| Crystal | Symmetry | System | Theory | Volume [Å^3/atom] |
|---|---|---|---|---|
| Sn3CuO4 | P4mm | +4.5% biaxial strain in the (100) plane | rev-vdW-DF2 | 17.7 |
| ordered Sn0.5Ge0.5C7 | P-4m2 | -0.5% biaxial strain in the (001) plane | DFT-PBE | 7.6 |
| Ru2RbO6 | Fd-3m | - | DFT-PBEsol | 14.0 |
| Ni6PtFe | P4/mmm | -0.75% uniaxial strain along [001] | SevenNet-0 (machine-learned potential) | 11.5 |